First-principles data

| Formula | Space group | Theory | Remark | Mixing enthalpy with respect to P21/m Ba2SiTe4 and P21/m Ba2GeTe4 [meV atom⁻¹] |
|---|---|---|---|---|
| monoclinic Ba4SiGeTe8 | Pm | rSCAN | doubtful: it includes the strain energy of another functional's geometry | 0.493 |